Boltzmann equation in PET-OMat, on a structure that the potential relaxed and DFT didn't run on NaCo2AuO4 [P-6m2], temperature: 300 finished: wave-like tunneling fraction of κL at room temperature from the Boltzmann transport equation with a machine learning potential = 0.0 %, τ_4ph⁻¹/τ_tot⁻¹ for heat-carrying phonons at room temperature (machine-learned potential, Boltzmann equation) = 8 %, MLIP-BTE mean free path Λ50 at 50% thermal conductivity accumulation at room temperature = 31.6 nm
Boltzmann equation in PET-MAD, on a structure that the potential relaxed and DFT didn't run on CsSrBiO3 [P6_3mc], temperature: 300 finished: wave-like tunneling fraction of κL at room temperature from the Boltzmann transport equation with a machine learning potential = 11 %, τ_4ph⁻¹/τ_tot⁻¹ for heat-carrying phonons at room temperature (machine-learned potential, Boltzmann equation) = 10 %, MLIP-BTE mean free path Λ50 at 50% thermal conductivity accumulation at room temperature = 11.4 nm
Boltzmann equation in PET-MAD, on a structure that the potential relaxed and DFT didn't run on Pd2O3F2 [C2/m], temperature: 300 finished: wave-like tunneling fraction of κL at room temperature from the Boltzmann transport equation with a machine learning potential = 1 %, τ_4ph⁻¹/τ_tot⁻¹ for heat-carrying phonons at room temperature (machine-learned potential, Boltzmann equation) = 8 %, MLIP-BTE mean free path Λ50 at 50% thermal conductivity accumulation at room temperature = 43.0 nm
Boltzmann equation in PET-MAD, on a structure that the potential relaxed and DFT didn't run on K4BeSb2 [R-3m], temperature: 300 finished: wave-like tunneling fraction of κL at room temperature from the Boltzmann transport equation with a machine learning potential = 10 %, τ_4ph⁻¹/τ_tot⁻¹ for heat-carrying phonons at room temperature (machine-learned potential, Boltzmann equation) = 14 %, MLIP-BTE mean free path Λ50 at 50% thermal conductivity accumulation at room temperature = 18.7 nm
Boltzmann equation in PET-MAD, on a structure that the potential relaxed and DFT didn't run on Y4O5S [P-3m1], temperature: 300 finished: wave-like tunneling fraction of κL at room temperature from the Boltzmann transport equation with a machine learning potential = 8 %, τ_4ph⁻¹/τ_tot⁻¹ for heat-carrying phonons at room temperature (machine-learned potential, Boltzmann equation) = 9 %, MLIP-BTE mean free path Λ50 at 50% thermal conductivity accumulation at room temperature = 11.7 nm
Boltzmann equation in PET-MAD, on a structure that the potential relaxed and DFT didn't run on Rb2LiCl3 [Pnma], temperature: 300 finished: wave-like tunneling fraction of κL at room temperature from the Boltzmann transport equation with a machine learning potential = 25 %, τ_4ph⁻¹/τ_tot⁻¹ for heat-carrying phonons at room temperature (machine-learned potential, Boltzmann equation) = 11 %, MLIP-BTE mean free path Λ50 at 50% thermal conductivity accumulation at room temperature = 8.0 nm
Boltzmann equation in PET-MAD, on a structure that the potential relaxed and DFT didn't run on ZrTiS4 [P2/m], temperature: 300 finished: wave-like tunneling fraction of κL at room temperature from the Boltzmann transport equation with a machine learning potential = 6 %, τ_4ph⁻¹/τ_tot⁻¹ for heat-carrying phonons at room temperature (machine-learned potential, Boltzmann equation) = 11 %, MLIP-BTE mean free path Λ50 at 50% thermal conductivity accumulation at room temperature = 35.1 nm
Boltzmann equation in PET-MAD, on a structure that the potential relaxed and DFT didn't run on LiCu2VS4 [P-42m], temperature: 300 finished: wave-like tunneling fraction of κL at room temperature from the Boltzmann transport equation with a machine learning potential = 3 %, τ_4ph⁻¹/τ_tot⁻¹ for heat-carrying phonons at room temperature (machine-learned potential, Boltzmann equation) = 16 %, MLIP-BTE mean free path Λ50 at 50% thermal conductivity accumulation at room temperature = 38.8 nm